Computed values

Compound; Space group; Case; Functional; Remark; Result
diamond-cubic Ge; Fd-3m; B on Ge's site next to S on Ge's site, at the measured lattice, charge +1, C3v symmetry, local vibrational mode: the highest of 2, 2-fold degenerate; DFT-r2SCAN; -; isotopic shift Δν in the harmonic approximation (¹⁰B relative to ¹¹B at the B atom of the defect) 27.5 cm⁻¹
gallium nitride; -; B_Ga-Be_Ga pair, charge 0, Cs symmetry, local vibrational mode: the 4th highest of 11; DFT-r2SCAN; may lie within the host's longitudinal optical band; isotopic shift Δν in the harmonic approximation (¹⁰B relative to ¹¹B at the B atom of the defect) 13.5 cm⁻¹
cubic Y2O3; Ia-3; Si on Y's site next to interstitial O, charge -1, C1 symmetry, local vibrational mode: the 3rd highest of 5 found about its light atoms, mainly a stretch of O-Si; DFT-r2SCAN; its lab check passed, but had no case like this; "harmonic vibrational frequency shift on substituting ³⁰Si for the defect's ²⁸Si -11.7 cm⁻¹; harmonic wavenumber shift Δν for ¹⁸O-for-¹⁶O substitution at one oxygen atom 1.65 Å from the defect's silicon -20.5 cm⁻¹"
monoclinic zirconia; #14; Si_Zr-Sr_Zr pair, charge -2, C1 symmetry, local vibrational mode: the 2nd highest of 3, mainly a stretch of O-Si; DFT-r2SCAN; "its lab check passed, but had no case like this; the structure may be metastable in r2SCAN"; "harmonic vibrational frequency shift on substituting ³⁰Si for the defect's ²⁸Si -8.9 cm⁻¹; harmonic wavenumber shift Δν for ¹⁸O-for-¹⁶O substitution at one oxygen atom 1.63 Å from the defect's silicon -27.8 cm⁻¹"